Simulation summary

amorphous SiO2 with 4.1 Si-CH3 per nm², N atom (in a molecule with no bond to the surface; bonded to 2 C and Hf; one of 3 alike) of intact adsorbed HfCp(NMe2)3, coverage 0.69 per nm² | r2SCAN on r2SCAN+rVV10 geometries (remark: one small patch, and a learned potential made the glass) | Bader charge of N (ground state) -1.29 e | Bader charge of N (with the core hole, counting its charge) -1.20 e | adsorbate's gain of Bader electrons with the core hole (which overstates the charge transfer) 0.05 | range of the initial-state N 1s shifts over the like atoms (highest less lowest) 0.08 eV
4H-carborundum, defect pair of a H interstitial defect and a missing Si atom, 4H structure, net charge -1, C3v-symmetric geometry | r²SCAN (remark: the ground state's spin is unsure) | bond length H-C (at the defect) 1.096 Å | net spin moment 2 μB
amorphous ternary oxide containing indium and zinc in a mole ratio of 1 to 1, O atom (bonded to 2 In and 1 Zn; 3.21 Å from the defect) at an O vacancy (charge 0; the missing O was bonded to 3 In; nearest metals In at 1.8 Å, In at 1.9 Å, In at 2.7 Å, Zn at 3.0 Å and Zn at 3.3 Å) | LAK on r2SCAN geometries (remark: such values missed their lab check; a learned potential made the glass) | quadrupole coupling C_Q of ¹⁷O 3.60 MHz
rock-salt magnesia, Ge atom occupying a Mg lattice site, defect charge +2, concentration 1e20 cm⁻³, carrier-phonon scattering not included | HSE06 (partly with r2SCAN force constants) + T-matrix and Boltzmann transport (remark: the same calculation in r2SCAN missed its lab check on dopants that give free carriers; the defect's scattering is probably a little low) | reduction of the lattice thermal conductivity at 300 K 21 % | added thermal resistivity at 300 K 5.0 m K/kW
surface reaction CH₃CH₂CHC_ads → CH₃CHCHC_ads + H_ads on single-crystal Ru(10-11) | harmonic transition-state theory on rev-vdW-DF2 (remark: this method missed its lab check on barriers) | log10 of the forward rate constant in s⁻¹ (200 °C) 11.6 | log10 of the forward rate constant in s⁻¹ (300 °C) 11.8 | log10 of the forward rate constant in s⁻¹ (400 °C) 12.0 | log10 of the backward rate constant in s⁻¹ (300 °C, per site at unit coverages) 6.7
melt-quenched amorphous InGaZnO₄ (quench rate 270 K/ps), O atom (bonded to 2 In and 1 Ga; 3.21 Å from the defect) at interstitial H (charge -1; as H on metal; nearest metals Ga at 1.7 Å, Zn at 1.8 Å, Zn at 2.6 Å, In at 3.0 Å and Ga at 3.1 Å) | r²SCAN (remark: such values missed their lab check; a learned potential made the glass; usually not the lowest form at this charge) | quadrupole coupling C_Q of ¹⁷O 5.14 MHz | field-gradient asymmetry η 0.82
product adduct in the gas-phase ligand-exchange reaction of SiH₂Cl₂ with AlH₃ to give SiH₃Cl and AlH₂Cl, total electron spin 0 | PW6B95-D3(BJ)//ωB97X-D3(BJ) (remark: not checked against measurements) | enthalpy at 298 K relative to the separated reactants -108.4 kJ/mol
hydroxyl-covered monoclinic HfO₂(-111) with OH densities of 2.3 nm⁻² (terminal) and 2.3 nm⁻² (bridging), Si atom (bonded to 3 C and Cl) of intact adsorbed SiMe3Cl, at a coverage of 0.76/nm² | r2SCAN ΔSCF on r2SCAN+rVV10 geometries (remark: not checked against measurements; at best metastable, as a reacted form is lower) | core-level Si 2p3/2 binding-energy shift (relative to Si bonded to 3 C and Cl in gaseous SiMe3Cl) -0.15 eV | initial-state part of the Si 2p3/2 shift (relative to Si bonded to 3 C and Cl in gaseous SiMe3Cl) 0.87 eV | final-state (screening) part of the Si 2p3/2 shift (relative to Si bonded to 3 C and Cl in gaseous SiMe3Cl) -1.02 eV
wurtzite aluminium nitride, Cl atom occupying a N lattice site, charge +1, spin 1/2, about Cs symmetry, nucleus: Al with 4 N at 1.85 to 1.92 Å, 4.84 Å from the atom with the most spin | HSE (remark: the isotropic part lacks core polarization) | principal ²⁷Al hyperfine value (smallest in size) 21.1 MHz | principal ²⁷Al hyperfine value (middle in size) 21.6 MHz | principal ²⁷Al hyperfine value (largest in size) 24.9 MHz
gaseous SbCl2(NHMe), name: dichloro(methylamido)antimony | ωB97M-V//ωB97X-D3(BJ) | Sb 5p share of the extra electron's orbital in the relaxed anion 75 % | N 2p share of the extra electron's orbital in the relaxed anion 12 % | Cl 3p share of the extra electron's orbital in the relaxed anion 9 % | root-mean-square radius of the extra electron's orbital in the relaxed anion 2.0 Å
gas-phase dissociative electron attachment e⁻ + Ti(NMe2)(OH)2 → Ti(OH)2 + NMe2⁻ | CCSD(T)//ωB97X-D3(BJ) (remark: not checked against measurements) | thermochemical threshold energy at 0 K 3.24 eV
fourth transition state in the aqueous cleavage of the Si-O bond of SiF3-OSi(OH)F2 (a cluster model of SiO2) by HF with H3O⁺, 3 further explicit waters, etchant at 1 mol/L, its parts already together, associative path; at this point: Si-O breaks | B3LYP-D4/C-PCM | Si-O distance (bond to the leaving group) 2.956 Å | magnitude of the imaginary frequency 45 cm-1
CH₂CHCH₂ on Co/Si-terminated CoSi(100) with 13.7 preadsorbed Si atoms per nm², 1.17 nm² of surface per periodic cell | rev-vdW-DF2 (remark: the surface itself rearranges; the layer rearranges into a higher form than its reference, and a lower one may exist) | shortest bond from adsorbate C to surface Si 1.91 Å | longest C-H bond length within the adsorbate 1.11 Å | C-C bond length within the adsorbate 1.55 Å
breaking of the silicon-silicon bond in Si(OH)F₂-SiH₃ (a molecular model of silicon) by the F⁻ ion in water, 3 additional explicit water molecules, 1 M etchant, associative mechanism | ωB97M-V/SMD//B3LYP-D4 (remark: this method missed its lab check; in ωB97M-V/SMD it lies below a neighboring minimum, so is no barrier from that side) | Gibbs energy of the first transition state relative to the separated reactants (Si-F forms, 25 °C) 11.9 kJ/mol
polar orthorhombic (Pca21) HfO2 with Sc on 12.5% of the cation sites and compensating vacancies on 3.12% of the O sites, stress-free, one quasi-random Hf28Sc4O62 cell, uniform polarization reversal through the tetragonal structure | LDA (remark: the same calculation in r2SCAN+rVV10 missed its lab check; real films switch at far lower fields) | intrinsic coercive field from the path's steepest slope (forward) 12.5 MV/cm | intrinsic coercive field from the path's steepest slope (backward) 7.9 MV/cm
bare NiSi(010), in the setting Pnma, whose b is the shortest axis, reaction [C4H9S]* + HfCl4 → Cl* + [C4H9S]HfCl3 at a full inhibitor layer of butanethiol (bound by BuSH → C4H9S* + H*; 4.4 per nm²), less one molecule per cell,, 1.13 nm² cell, gas at 10 Pa | transition-state theory on r2SCAN+rVV10 (remark: not checked against measurements; from a constrained structure, not a true saddle; the reference layer relaxed to a lower form; the separated products may be too high; the slab has a lower form; with estimated vibrations) | log10 of the net rate per site in s⁻¹, ignoring competing reactions (150 °C) -5.9 | log10 of the net rate per site in s⁻¹, ignoring competing reactions (250 °C) -2.0 | log10 of the net rate per site in s⁻¹, ignoring competing reactions (350 °C) -0.6